{"formula": "LaCu2Zn", "sg": "R-3m", "xc": "r2SCAN", "NN Cu–Zn separation [Å]": 2.51, "NN La–Cu separation [Å]": 2.88}